SiGe5C6 in P31m, trigonal, aluminum dopant on a germanium site (site 2 of 3), dopant: Al, 6.67% | DFT (r2SCAN) | lattice constant a: 5.508 Å | lattice constant c: 5.515 Å | mean distance from the doped site to its 3 nearest neighbours: 2.000 Å | change in volume per atom: 0.147 %
ferroelectric lithium tantalate in R3c, rhombohedral | DFT (PBEsol) | lattice constant a: 5.139 Å | lattice constant c: 13.77 Å | density: 7.463 g/cm³ | mean distance to the nearest neighbour: 1.944 Å | mean distance from Ta to its 6 nearest neighbours: 1.989 Å [measured: a = 5.154, c = 13.784 Å (298 K, melt Ta/Li ratio 1.000), density 7450 kg/m³ (single crystal, trigonal 3m)]